First-principles data

crystal & symmetry & system & functional & remark & log10 of the phosphorus solubility (atoms per host atom) at 100 °C & log10 of the phosphorus solubility (atoms per host atom) at 400 °C & log10 of the phosphorus solubility (atoms per host atom) at 800 °C \\
\hline
molybdenum & Im$\bar{3}$m, No. 229 & point defect $\mathrm{P_{i}}$, at 1 bar P2, assuming no compound formation & RPBE on rescaled r2SCAN geometries & not checked against measurements & -45.7 & -27.4 & -18.9 \\